First-principles data

At the DFT (LDA) level, CrCo [R-3m, #166] (remark: doubtful: it includes the strain energy of another functional's geometry) shows an energy difference ΔE with respect to the P4/mmm phase of 120.9 meV/atom.
According to WC, Ba2SnTiO6 [Fm-3m, #225] has an energy difference ΔE with respect to the P4/mmm phase of -11.01 meV/atom.
According to RPA@r2SCAN, Zr2HgAl [Cmmm, #65] has an energy difference ΔE with respect to the P4/mmm phase of 24.52 meV/atom.
At the PET-OMat-S (machine-learned potential) level, AgRu [Pm-3m, #221] shows an energy difference ΔE with respect to the P4/mmm phase of 213.9 meV/atom.
At the RPA@r2SCAN level, Au2CdZn [I4/mmm] shows an energy difference ΔE with respect to the P4/mmm phase of 43.90 meV/atom.
According to WC, MgY2Ag [P4mm, #99] (remark: doubtful: it includes the strain energy of another functional's geometry) has an energy difference ΔE with respect to the P4/mmm phase of 77.67 meV/atom.
According to PET-OMat-S (machine-learned potential), ThPb [I41/amd] has an energy difference ΔE with respect to the P4/mmm phase of 38.15 meV/atom.
According to DFT-r2SCAN, Au2CoSn [Fm-3m, #225] (remark: not the ground state; doubtful) has an energy difference ΔE with respect to the P4/mmm phase of -29.56 meV/atom.
According to revTPSS, Ti4PdCu [I422, #97] (remark: doubtful: it includes the strain energy of another functional's geometry) has an energy difference ΔE with respect to the P4/mmm phase of 128.2 meV/atom.
At the DFT (LDA) level, Mo3Pt5 [Pbam, #55] (remark: doubtful: it includes the strain energy of another functional's geometry) shows an energy difference ΔE with respect to the P4/mmm phase of 99.72 meV/atom.
According to DFT-HSE06, LaYAl2 [Amm2, #38] (remark: doubtful: it includes the strain energy of another functional's geometry) has an energy difference ΔE with respect to the P4/mmm phase of 35.36 meV/atom.
At the r2SCAN+rVV10 level, CaPbSn2O6 [Pmm2] (remark: doubtful: it includes the strain energy of another functional's geometry) shows an energy difference ΔE with respect to the P4/mmm phase of -15.61 meV/atom.
According to RPA@r2SCAN, NaCl-type lanthanum antimonide (remark: doubtful: it includes the strain energy of another functional's geometry) has an energy difference ΔE with respect to the P4/mmm phase of -343.7 meV/atom.